DFT results

Within an independent-particle absorption spectrum (r2SCAN, shifted to HSE06's gap), Ba3CuZnSb3 (P-6) is found to have an IPA optical dielectric constant of 10.36, a spread in the absorption edge across light polarizations of 0.36 eV, a Δn at 1550 nm of 0.371, a 1550 nm refractive index of 3.36 and a calculated offset of the absorption edge above Eg of 0.87 eV.